| compound | space group | system | method | remark | result |
|---|---|---|---|---|---|
| bottom Pt(111) / wurtzite Al0.67Sc0.33N (0001) / top Au(111) capacitor at short circuit | - | 8 cation planes thick, ordered alloy with zigzag chains of the rarer cation, fcc Pt and fcc Au strained to fit the film, abrupt single-domain model, polarized away from the top interface | TASK on r2SCAN+rVV10 geometries | not checked against measurements | out-of-plane electric field in the film (negative if it opposes the polarization) -1.3 MV/cm |
| otherwise clean Ge(001)-2×1 | - | reaction SnH3* → SnH2* + H* (decomposition of an adsorbed fragment; the group's H moves to a surface Ge atom that is bonded to its site, and its Sn atom bonds to a surface Ge atom that is bonded to its site) at neighbouring atoms of two dimers in one row (Ge-SnH3 and Ge-H), 2.56 nm² cell | RPBE//r2SCAN+rVV10 | not checked against measurements | reaction energy (to the product, at the best site found) -0.22 eV |
| WSi2 | I4/mmm | K migration by the vacancy mechanism, on Si's site, paired with a vacancy of Si | optB86b-vdW on r2SCAN geometries | not checked against measurements; may not be converged with the cell's size | solute-vacancy binding energy (positive if they attract) 1.08 eV |
| the transition state for diffusion of S into the Si/Ti-terminated TiSi(210) surface | - | axes b < c < a, 1.0 S atoms/nm², between its most stable site on the surface and that up to 2.15 Å deep | rev-vdW-DF2 | the saddle leads to a state with a displaced host atom | largest displacement of a host atom 1.30 Å; strain energy of the host lattice 2.67 eV |
| 2H-aluminum nitride | - | zinc–carbon complex (Zn_Al–C_N), charge -1, spin 1/2, about C3v symmetry, nucleus: Al with 4 N at 1.86 to 1.90 Å, 4.89 Å from the atom with the most spin, mean of 3 alike | PBEsol on HSE06 geometries | - | quadrupole coupling eQVzz/h of ²⁷Al -1.61 MHz; net spin on the atom (in its Voronoi cell) 0.005 electrons |
| dinickel silicide | No. 62 | freestanding 0.74 nm (100) film, 18 atomic planes, both surfaces truncated at the Ni plane 0.63 Å above the next Ni plane, current in the [010] direction at 300 K | PBEsol on rescaled r2SCAN geometries | not checked against measurements | ballistic conductance per width (Fermi level shifted by -0.2 eV) 8.34 G₀/nm; ballistic conductance per width (Fermi level shifted by -0.1 eV) 7.24 G₀/nm; ballistic conductance per width (Fermi level shifted by +0.1 eV) 6.12 G₀/nm; ballistic conductance per width (Fermi level shifted by +0.2 eV) 5.30 G₀/nm |
| surface dissociation step RuF4* + * → RuF3* + F* on Al/Ru-terminated RuAl(110) | - | - | optB88-vdW//rev-vdW-DF2 | the same calculation in rev-vdW-DF2 missed its lab check | activation barrier from the adsorbed reactant 0.52 eV |
| a-TiSi2O6 | - | one Cl2 molecule, most favorable site in one cell, center to nearest glass atom 3.08 Å before insertion, shortest contact after insertion 2.97 Å for Cl–Ti | rev-vdW-DF2 on r2SCAN+rVV10 geometries | not checked against measurements; a learned potential made the glass; for the intact gas, which may also react with the glass | solution energy (from the free gas, negative if bound) -0.62 eV |